{"compound": "Cu2HgGeSe2Te2(1 1 0)", "space_group": "Fmm2", "system": "6.0 Å film", "method": "DFT-HSE06", "conduction band minimum below the vacuum level [eV]": 4.43}
{"compound": "ordered Ga0.625Al0.375P", "space_group": "Cm", "system": "neutral gallium vacancy (VGa) (site 1 of 5), 32-atom cell", "method": "DFT-r2SCAN", "remark": "doubtful: the moment doesn't fit the electron count, so bands are partly filled on this k-mesh", "net magnetic moment of the simulation cell (spin only) [μ_B]": 1.111, "largest on-site spin moment [μ_B]": 0.389}
{"compound": "lanthanum zirconate pyrochlore", "system": "substitutional selenium on the oxygen site (SeO) (next to 4 La), 1 in 28", "method": "optB88-vdW", "remark": "doubtful: it includes the strain energy of another functional's geometry", "substitution energy [eV]": 7.50}
{"compound": "ScGaAl8N10", "space_group": "C2/m", "method": "DFT-r2SCAN", "hole effective mass mh* harmonically averaged over directions [m₀]": 0.576, "energy of mixing ΔE_mix (reference states: GaAl4N5 and ScAl4N5, both in space group Immm) [meV per atom]": -6.242}